{"formula": "amorphous-phase InGaZnO4", "case": "Zn atom (bonded to 4 O at 1.87 to 2.03 Å), defect-free, quenched sample 8", "xc": "DFT-r2SCAN", "remark": "such values missed their lab check; a learned potential made the glass", "⁶⁷Zn NMR quadrupolar coupling parameter C_Q [MHz]": 25.3, "η (EFG)": 0.77}